First-principles data

compound	symmetry	case	method	remark	result
RuYSi (100) surface	#62	Y termination above Ru	r2SCAN meta-GGA	-	direction-averaged surface stress (tensile positive) 2.4 N/m
Cs3AsSe4	Pnma	(001) surface, ending in Cs over Se, 2 Se, As and 2 Cs, from the bulk band edges	HSE06 hybrid DFT	-	electron affinity 3.2 eV
Zn2P2S6	C2/m	Br on S's site, site 8j at 0.25 0.33 0.25	r2SCAN+rVV10 with HSE06 band edges	further charges may be stable	charge-state transition level (+/−) referenced to the VBM 1.79 eV; charge-state transition level (+/−) under the CBM 1.39 eV
PdAgS4	#12	-	r2SCAN+rVV10	-	enthalpy of formation -0.1 eV per atom
Ru4Nb3Ta (001) surface	#123	half a layer of Nb termination above Ru	r2SCAN meta-GGA	-	direction-averaged surface stress (tensile positive) 2.6 N/m
Ni2CaSi (10-11) surface	#194	half a layer of Si termination above Ni	r2SCAN meta-GGA	-	direction-averaged surface stress (tensile positive) 0.8 N/m
Pt2LaB2C (101) surface	#139	half a layer of La termination above Pt	r2SCAN meta-GGA	-	γ_surf 1.5 J m-2
ZnMg2SeS2	#36	zinc-site vacancy (V_Zn)	DD-RSH-CAM	-	charge-state transition level (0/−) referenced to the VBM 2.12 eV; charge-state transition level (0/−) under the CBM 2.57 eV; charge-state transition level (−/2−) referenced to the VBM 2.14 eV; charge-state transition level (−/2−) under the CBM 2.55 eV
4H-SiC	-	vacancy-sulfur pair (V_C–S_C)	HSE06 hybrid DFT	-	defect magnetic moment μ in the q = +3 state 1 μB; defect magnetic moment μ in the q = +2 state 0 μB; defect magnetic moment μ in the q = +1 state 1 μB; defect magnetic moment μ in the q = 0 state 0 μB
BeSiP2	I-42d	(101) surface, ending in half a plane of P over Be, from the bulk band edges	HSE06 hybrid DFT	-	electron affinity 3.7 eV
rock-salt SrS	-	chromium replacing strontium (Cr_Sr), in the growth limit that most favours this defect	r2SCAN+rVV10 with HSE06 band edges	-	midgap formation energy 1.39 eV
Ru4ThP12 (110) surface	#204	half a layer of P termination above P, from the bulk band edges	r2SCAN meta-GGA	-	ionization energy 4.9 eV